With HSE06 + spin-orbit coupling, we obtain for the interface of Al0.3125In0.6875Sb with Ga0.3125In0.6875Sb, strained to In0.875Ga0.125Sb (001) (remark: a layer has next to no gap) a conduction band step from Al0.3125In0.6875Sb to Ga0.3125In0.6875Sb of -0.425 eV, a valence band step from Ga0.3125In0.6875Sb to Al0.3125In0.6875Sb of -0.146 eV, a calculated energy gap of Al0.3125In0.6875Sb of 0.539 eV and a calculated energy gap of Ga0.3125In0.6875Sb of -0.032 eV.